r2SCAN run on Ag2BiSbS4 (space group Imma, no. 74) finished: conduction-band effective mass = 0.29 m_0
r2SCAN run on yttrium rhodium germanide Y3Rh2Ge7 (space group Cmmm, no. 65) finished: average atomic basin volume of yttrium from Bader analysis = 15.8 Å3, average atomic basin volume of rhodium from Bader analysis = 20.5 Å3, average atomic basin volume of germanium from Bader analysis = 20.5 Å3
r2SCAN run on intermetallic YNb2Ru2 (space group I4/mmm, no. 139) finished: absorptive part ε_2 of the interband dielectric function averaged from 800 to 2500 nm = 30
r²SCAN+U+rVV10 run on cesium iron chloride Cs3Fe2Cl9 (space group P63/mmc, no. 194) finished: Bader partial charge averaged over Cs sites = 0.88 e, Bader partial charge averaged over Fe sites = 1.67 e, Bader partial charge averaged over Cl sites = -0.66 e
r2SCAN run on KNa3Au2As2 (space group Pm) finished: volume per atom = 24.4 Å^3/atom
r2SCAN run on intermetallic Ca3ZnIn12 (space group P4/mmm, no. 123) finished: average atomic basin volume of calcium from Bader analysis = 14.6 Å3, average atomic basin volume of zinc from Bader analysis = 19.5 Å3, average atomic basin volume of indium from Bader analysis = 28.3 Å3
r²SCAN+rVV10 run on barium aluminum antimonide BaAl2Sb2 (space group R-3m, no. 166) finished: interband absorption edge = 1.12 eV, opaque-surface solar absorptance α_sol = 61 %, visible light transmittance of a 10 nm film = 33 %, hyperbolic bandwidth = 0.00 eV, absorptive part ε_2 of the interband dielectric function averaged from 800 to 2500 nm = 1.5
r²SCAN+rVV10 run on sodium indium sulfide Na3InS3 (space group C2/c, no. 15) finished: In 5s electron count per atom (filled states) = 0.9, centre of gravity of the occupied In 5s states with respect to the top of the valence band = -5.57 eV, In 5p electron count per atom (filled states) = 1.6, S 3p electron count per atom (filled states) = 5.0, centre of gravity of the occupied S 3p states with respect to the top of the valence band = -1.09 eV